First-principles data

Ca4MgSe5 (I4/m, tetragonal)
functional: r2SCAN+rVV10
shear elastic modulus: 38 GPa
Young's modulus E: 92 GPa

antiperovskite Ni3ZnC (3 1 0) surface, NM calculation
functional: DFT-r2SCAN
electron work function: 4.9 eV